Simulation summary

Within HSE, the Zn-Ti pair ($\mathrm{Zn_{Al}}$–$\mathrm{Ti_{Al}}$) in w-AlN (charge -1, spin 1/2, about Cs symmetry, nucleus: N with 3 Al at 1.87 Å and 1 Ti at 2.10 Å, 2.1 Å from the atom with the most spin) is found to have a net p spin on the atom (in its PAW sphere) of 0.002 electrons.